crystal & space group & system & method & mean atomic volume [A^3/atom] \\
\hline
trigonal Sr3CaNb2O9 & P-3m1, no. 164 & - & MACE-MPA-0+D3(BJ) (machine-learned potential) & 14.4 \\
trigonal PbSiP2 & P3m1, no. 156 & (0001)-plane biaxial strain: -0.8% & PBE+D3(BJ) & 25.0 \\
Ru2IrNi & P3m1 & - & PET-OMat-S (machine-learned potential) & 13.4 \\
rhombohedral Hg2BiCl & R3m, no. 160 & - & PBE & 38.2 \\